Simulation summary

PBEsol gives BaSeBr (Immm) a static dielectric constant of 7.4.